| compound | space group | case | measured | method | remark | result |
|---|---|---|---|---|---|---|
| tetragonal Co2InSn | P4mm, no. 99 | at a pressure of 4 GPa | - | GGA-PBEsol | - | DOS within ~0.2 eV of EF 1.364 states/eV per atom; Fermi velocity averaged over the Fermi surface 1.693 10⁵ m/s; degree of spin polarisation around EF -72.40 %; largest on-site spin moment 1.140 μ_B |
| CsCl-type RhIn | Pm-3m, no. 221 | - | - | revPBE | - | DOS within ~0.2 eV of EF 0.603 states/eV per atom; Fermi velocity averaged over the Fermi surface 3.905 10⁵ m/s |
| orthorhombic ordered WGe0.5Si1.5 | Amm2, no. 38 | -1% [100] uniaxial strain | - | GGA-PBE | doubtful: the k-mesh, or the interpolation on it, may be too coarse | DOS within ~0.2 eV of EF 0.132 states/eV per atom |
| hexagonal NbReS2Se2 | P-6m2, no. 187 | +1.5% (0001) biaxial strain | - | PBE+D3(BJ) | - | DOS within ~0.2 eV of EF 0.717 states/eV per atom; total energy per atom referenced to zero strain 5.800 meV/atom; average in-plane normal stress (+ tensile, − compressive) 3.248 GPa |
| Sr2MnS4 | I4/mmm | +3.6% biaxial strain in the (001) plane | - | GGA-PBEsol | - | DOS within ~0.2 eV of EF 0.515 states/eV per atom; degree of spin polarisation around EF 17.24 %; largest on-site spin moment 3.123 μ_B; average in-plane normal stress (+ tensile, − compressive) 2.943 GPa |
| gamma′-Fe4C | Pm-3m | - | - | GGA-PBEsol | - | DOS within ~0.2 eV of EF 1.015 states/eV per atom; degree of spin polarisation around EF -73.44 %; largest on-site spin moment 3.000 μ_B |
| hexagonal CuGa2GeN4 | P-6m2, no. 187 | - | - | GGA-PBEsol | - | DOS within ~0.2 eV of EF 0.144 states/eV per atom |
| tetragonal DyNbS4 | I-4m2, no. 119 | at a pressure of 3 GPa | - | GGA-PBEsol | doubtful | DOS within ~0.2 eV of EF 1.611 states/eV per atom |
| monoclinic TiSnTe4 | P2/m, no. 10 | -1% [010] uniaxial strain | - | LDA (VWN) | - | DOS within ~0.2 eV of EF 0.560 states/eV per atom |
| tetragonal SiPd | I-4m2, no. 119 | - | - | DFT-LDA | - | DOS within ~0.2 eV of EF 0.541 states/eV per atom |
| LiPd2Sn | Fm-3m | - | - | r2SCAN meta-GGA | - | DOS within ~0.2 eV of EF 0.370 states/eV per atom; Fermi velocity averaged over the Fermi surface 9.303 10⁵ m/s |
| tetragonal In2AgSn | P4/mmm, no. 123 | keeping the In2CuSn lattice | - | WC | - | DOS within ~0.2 eV of EF 0.386 states/eV per atom; Fermi velocity averaged over the Fermi surface 8.314 10⁵ m/s |
| trigonal W4MoCAs4 | P3m1, no. 156 | -0.75% (11-20) biaxial strain | - | GGA-PBEsol | - | DOS within ~0.2 eV of EF 0.458 states/eV per atom; total energy per atom referenced to zero strain 2.418 meV/atom; average in-plane normal stress (+ tensile, − compressive) -3.507 GPa |
| monoclinic CoPdSi2 | P21, no. 4 | +3% equibiaxial strain in (100), other strain components zero | - | GGA-PBEsol | - | DOS within ~0.2 eV of EF 0.462 states/eV per atom; total energy per atom referenced to zero strain 27.62 meV/atom; average in-plane normal stress (+ tensile, − compressive) 11.16 GPa |
| TiVO4 | - | 2D sheet | - | WC | - | DOS within ~0.2 eV of EF 0.548 states/eV per atom; degree of spin polarisation around EF 99.99 %; largest on-site spin moment 0.766 μ_B |
| trigonal ReWS3Te | P3m1, no. 156 | - | - | rev-vdW-DF2 | - | DOS within ~0.2 eV of EF 0.434 states/eV per atom |
| orthorhombic Ag5CuGaSn | Pmm2, no. 25 | - | - | revTPSS | - | DOS within ~0.2 eV of EF 0.274 states/eV per atom |
| orthorhombic LiLaPbP2 | Pmmm, no. 47 | - | - | GGA-PBEsol | - | DOS within ~0.2 eV of EF 0.299 states/eV per atom |
| rhombohedral TaMo | R-3m, no. 166 | - | - | rev-vdW-DF2 | - | DOS within ~0.2 eV of EF 0.756 states/eV per atom |
| RuNi3CuAl5 | P4mm | +3.6% shear strain between [100] and [001] | - | r2SCAN meta-GGA | - | DOS within ~0.2 eV of EF 0.304 states/eV per atom; total energy per atom referenced to zero strain 5.709 meV/atom; τ 4.226 GPa |
| TiW | Pm-3m | - | - | GGA-PBEsol | - | DOS within ~0.2 eV of EF 1.615 states/eV per atom; Fermi velocity averaged over the Fermi surface 4.607 10⁵ m/s |
| rhombohedral PdNi | R-3m, no. 166 | +1% (0001) biaxial strain | - | GGA-PBEsol | - | DOS within ~0.2 eV of EF 1.565 states/eV per atom; Fermi velocity averaged over the Fermi surface 2.938 10⁵ m/s; degree of spin polarisation around EF -77.17 %; largest on-site spin moment 0.857 μ_B; total energy per atom referenced to zero strain 2.733 meV/atom; average in-plane normal stress (+ tensile, − compressive) 3.645 GPa |
| NbMoSe4 | - | 2D sheet | - | GGA-PBE | - | DOS within ~0.2 eV of EF 0.637 states/eV per atom |
| orthorhombic SrCaMn2O5 | Pmmm, no. 47 | - | - | revPBE | - | DOS within ~0.2 eV of EF 0.117 states/eV per atom; degree of spin polarisation around EF 40.91 %; largest on-site spin moment 3.136 μ_B |
| tetragonal CdSn3S4 | P4mm, no. 99 | - | - | DFT-LDA | doubtful | DOS within ~0.2 eV of EF 0.125 states/eV per atom |
| tetragonal Co4HfZrSi4 | P4/mmm, no. 123 | +1.2% [110] uniaxial strain | - | GGA-PBEsol | - | DOS within ~0.2 eV of EF 0.547 states/eV per atom; total energy per atom referenced to zero strain 1.816 meV/atom; uniaxial normal stress (compression negative) 3.542 GPa |
| CsCl-type nickel monosilicide | - | - | - | optB86b-vdW | - | DOS within ~0.2 eV of EF 0.313 states/eV per atom; Fermi velocity averaged over the Fermi surface 6.818 10⁵ m/s; total-energy difference E − E_P213 123.8 meV/atom |
| rhombohedral BaTiNi2Sb2 | R3m, no. 160 | +1% [0001] uniaxial strain | - | GGA-PBEsol | - | DOS within ~0.2 eV of EF 0.464 states/eV per atom; total energy per atom referenced to zero strain 0.589 meV/atom |
| rutile vanadium dioxide | - | - | - | LAK | - | DOS within ~0.2 eV of EF 0.427 states/eV per atom; degree of spin polarisation around EF 100 %; largest on-site spin moment 1.116 μ_B |
| rhombohedral Li4CoZnIn2 | R3m, no. 160 | - | - | GGA-PBE | - | DOS within ~0.2 eV of EF 0.448 states/eV per atom |
| L10 NiFe | P4/mmm, no. 123 | - | Fe0.5Ni0.5 (alloy, Fm-3m): ordered moment = 2.54 μB (single crystal, for Fe, 300 K, disordered, neutron scattering) | GGA-PBE | - | DOS within ~0.2 eV of EF 0.632 states/eV per atom; Fermi velocity averaged over the Fermi surface 4.527 10⁵ m/s; degree of spin polarisation around EF -46.93 %; largest on-site spin moment 2.652 μ_B |
| beta-tin germanium | - | - | - | vdW-DF-cx | - | DOS within ~0.2 eV of EF 0.401 states/eV per atom; Fermi velocity averaged over the Fermi surface 13.41 10⁵ m/s |